Calculated properties

Task: estimate the r²SCAN result for the (110) surface of YScAgZn (F-43m) (9.8 Å film).
Answer: workfunction 3.60 eV

Q: What does B1WC give for cadmium selenide (P42/mnm) (remark: doubtful: the k-mesh, or the interpolation on it, may be too coarse)?
A: The spectral reflectance at 589 nm is 18.95 %, the index of refraction at 589 nm is 2.480 and the absorption index k at 589 nm is 0.357.
Experimentally, CdSe (P63mc) has a refractive index of 2.42 (wavelengths above 8 um).

Task: estimate the r²SCAN result for TiZrCN (P4mm).
Answer: electronic density of states near the Fermi level (within about 0.4 eV) 0.251 states/eV per atom

Task: estimate the r²SCAN result for Na3Sr3AsSb2 (P-62m).
Answer: CBM effective mass 0.21 m₀

Q: What does PBEsol+D3(BJ) give for CuGe2P3 (Cc)?
A: The calculated E_gap is 0.00 eV.
In the lab, CuGe2P3 (phase not stated) shows a band gap of 0.9 eV (298 K).

Task: estimate the GGA-PBEsol result for the Fe-Co-Pt compound FeCoPt (P-6m2).
Answer: bulk modulus B_0 233 GPa

Q: What does optB88-vdW give for Hf8Ni4AsP3 (Cm) (remark: doubtful: it includes the strain energy of another functional's geometry)?
A: The mixing enthalpy with respect to P21/m Hf2NiP and P21/m Hf2NiAs is 2.520 meV atom⁻¹.

Q: What does HSEsol give for the Al_Ga defect in Ba-Pt-Ga compound Ba2Pt5Ga4 (Fmmm) (sublattice concentration 1/12)?
A: The electronic density of states near the Fermi level (within about 0.4 eV) is 0.297 states/eV per atom.